Calculated properties

HSE06 ΔSCF on r2SCAN geometries run on a-InGaZnO₄ (cooling rate 270 K/ps), O atom (neighbours Zn at 1.85 Å (which has 4 O), Ga at 2.05 Å (6 O), In at 2.07 Å (6 O), Zn at 2.10 Å (6 O); H at 2.22 Å; 2.22 Å from the defect) at interstitial H (charge -1; as H on metal; nearest metals Ga at 1.5 Å, Zn at 2.5 Å, In at 2.6 Å, Zn at 2.9 Å and In at 3.3 Å) (remark: not checked against measurements; a learned potential made the glass; usually not the lowest form at this charge; without the cell's charged background, about 0.2 eV higher per unit of positive charge) finished: O 1s core-level shift (CLS) from the mean O binding energy in the pristine film = -0.56 eV